Calculated properties

rock-salt indium mononitride (space group Fm-3m, cubic), lattice fixed to that of HfN by MACE-MPA-0 (machine-learned potential) => bulk modulus 305 GPa [experiment: unstrained InN (rocksalt, Fm-3m): bulk modulus = 170 GPa]
NiCuAl2 (space group P4/mmm, tetragonal), +2% axial strain in the [001] direction by DFT-PBE (remark: doubtful) => σ (uniaxial, tension positive) 1.253 GPa
LuTiAl2O6 (space group P4/mmm, tetragonal) by DFT-PBEsol => net spin moment 0.10 μ_B/atom
ZnSnAs2 (zinc tin diarsenide) (space group P-4m2, tetragonal) by DFT-PBE (remark: without LO-TO splitting) => highest-frequency Γ mode without LO–TO splitting 222 cm^-1
Ag2NiSn (space group Pmn21, orthorhombic), (010) biaxial strain, ε = -1.6% by DFT-PBEsol => N(E) within ~0.2 eV of E_F 0.468 states/eV per atom, strain energy 3.012 meV/atom, avg. in-plane stress (+ = tension) -1.847 GPa
Rb4PtNiH4 (space group P4/mmm, tetragonal) by DFT-PBEsol => theoretical density 4.540 g cm⁻³, ⟨d_NN⟩ 2.137 Å, length of lattice vector a 4.195 Å, c-axis lattice parameter 12.46 Å, Rb-site bond distance averaged over the first neighbor shell 3.105 Å
VNiSi (space group F-43m), +3% biaxial strain in the (111) plane by DFT-PBE => N(E) within ~0.2 eV of E_F 1.310 states/eV per atom, Fermi-surface average of v_F 1.359 10⁵ m/s, spin polarisation of the electronic states near the Fermi level 83.42 %, maximum spin magnetic moment on a single atom 0.817 μB
Sc4GaN5 (space group I4/m) by MACE-MPA-0 (machine-learned potential) => formation energy -1.54 eV/atom
BiP3Se2Te4 (space group Imm2, orthorhombic) by revPBE => formation energy 0.21 eV/atom
Hg3PAs (space group P-6m2) by DFT-PBEsol => formation energy 0.24 eV/atom
VMoSi4 (space group C2/m, monoclinic) by SevenNet-0 (machine-learned potential) => lowest optical phonon frequency at Γ (imaginary shown as negative) 101.9 cm^-1
FeCo4Ni3 (space group P-4m2, tetragonal) by WC => N(E) within ~0.2 eV of E_F 0.841 states/eV per atom, spin polarisation of the electronic states near the Fermi level -63.48 %, maximum spin magnetic moment on a single atom 2.691 μB